DFT results

Compound  Symmetry  Theory  Calculated density [g cm⁻³]  Formation energy with respect to competing phases [meV per atom]  lab value
SbTeI  C2/m  r2SCAN+D4  5.74  -24  SbTeI (orthorhombic): density 5.96 g/cm³ (X-ray density)